Q: What does r2SCAN give for Ca2Au6Ge3 in P-62m?
A: The bare plasma frequency ωpl is 3.77 eV, the root mean square (RMS) electron velocity on the Fermi surface is 5.42 ×10⁵ m/s, the figure of merit ρ0λ is 21.8 ×10⁻¹⁶ Ω m², the lowest free-carrier plasma energy is 2.94 eV, the ωp,max is 5.04 eV and the ρ × λ (best axis) is 13.4 ×10⁻¹⁶ Ω m².

Task: estimate the r2SCAN result for Ga₅Ba₄ in P6₃/mmc.
Answer: bare plasma frequency ωpl 2.42 eV, root mean square (RMS) electron velocity on the Fermi surface 3.77 ×10⁵ m/s, figure of merit ρ0λ 34.3 ×10⁻¹⁶ Ω m², lowest free-carrier plasma energy 2.41 eV, ωp,max 2.42 eV and ρ × λ (best axis) 32.2 ×10⁻¹⁶ Ω m²

Task: estimate the r2SCAN result for Al₂InSc₂ in P4/mbm.
Answer: bare plasma frequency ωpl 2.86 eV, root mean square (RMS) electron velocity on the Fermi surface 4.49 ×10⁵ m/s, figure of merit ρ0λ 28.4 ×10⁻¹⁶ Ω m², lowest free-carrier plasma energy 2.51 eV, ωp,max 3.47 eV and ρ × λ (best axis) 20.3 ×10⁻¹⁶ Ω m²

Q: What does r2SCAN give for ZnCuCa₄ in P4/mmm?
A: The bare plasma frequency ωpl is 4.31 eV, the root mean square (RMS) electron velocity on the Fermi surface is 5.27 ×10⁵ m/s, the figure of merit ρ0λ is 15.6 ×10⁻¹⁶ Ω m², the lowest free-carrier plasma energy is 4.19 eV, the ωp,max is 4.55 eV and the ρ × λ (best axis) is 15.2 ×10⁻¹⁶ Ω m².

Q: What does r2SCAN give for In₃Sr₄ in R3̄?
A: The bare plasma frequency ωpl is 2.24 eV, the root mean square (RMS) electron velocity on the Fermi surface is 3.35 ×10⁵ m/s, the figure of merit ρ0λ is 35.6 ×10⁻¹⁶ Ω m², the lowest free-carrier plasma energy is 2.17 eV, the ωp,max is 2.37 eV and the ρ × λ (best axis) is 31.6 ×10⁻¹⁶ Ω m².

Task: estimate the r2SCAN result for Ba7Al13 in P-3m1.
Answer: bare plasma frequency ωpl 2.98 eV, root mean square (RMS) electron velocity on the Fermi surface 5.14 ×10⁵ m/s, figure of merit ρ0λ 32.7 ×10⁻¹⁶ Ω m², lowest free-carrier plasma energy 1.40 eV, ωp,max 3.51 eV and ρ × λ (best axis) 25.0 ×10⁻¹⁶ Ω m²

Q: What does r2SCAN give for NiBaSi₃ in I4mm?
A: The bare plasma frequency ωpl is 4.48 eV, the root mean square (RMS) electron velocity on the Fermi surface is 6.23 ×10⁵ m/s, the figure of merit ρ0λ is 16.0 ×10⁻¹⁶ Ω m², the lowest free-carrier plasma energy is 3.28 eV, the ωp,max is 4.98 eV and the ρ × λ (best axis) is 13.3 ×10⁻¹⁶ Ω m².

Task: estimate the r2SCAN result for Mg₇Pr₄Ge₆ in C2/m.
Answer: bare plasma frequency ωpl 2.18 eV, root mean square (RMS) electron velocity on the Fermi surface 3.16 ×10⁵ m/s, figure of merit ρ0λ 36.1 ×10⁻¹⁶ Ω m², lowest free-carrier plasma energy 1.68 eV, ωp,max 2.60 eV and ρ × λ (best axis) 25.8 ×10⁻¹⁶ Ω m²